Calculated properties

According to DFT (PBEsol), cubic BiGaO3 (Pm-3m) has a Voigt–Reuss–Hill shear modulus of 97.44 GPa, a VRH Young's modulus of 249.7 GPa, a c11 of 315.3 GPa, a c12 of 128.0 GPa and a c44 of 100.1 GPa.

At the PET-OMat-S (machine-learned potential) level, tetragonal Ti2WMoAl12 (P4/mmm) shows a Voigt–Reuss–Hill shear modulus of 79.10 GPa, a VRH Young's modulus of 194.4 GPa, a c11 of 183.1 GPa, a c12 of 109.7 GPa, a c13 of 61.10 GPa and a c33 of 245.3 GPa.